{"formula": "β-Si3N4", "sg": "P63/m", "case": "Ge on Si's site next to a vacancy of Si, charge -1, spin 1/2, about C1 symmetry, nucleus: N with 2 Si at 1.63 Å, 3.17 Å from the atom with the most spin", "xc": "HSE06", "¹⁴N principal hyperfine coupling constant (smallest in magnitude) [MHz]": 4.92, "¹⁴N HFC principal value Aii (second largest in magnitude) [MHz]": 4.99, "A(¹⁴N) principal value (largest in magnitude) [MHz]": 9.10, "core spin-polarisation contribution to the ¹⁴N Fermi contact term [MHz]": -1.19}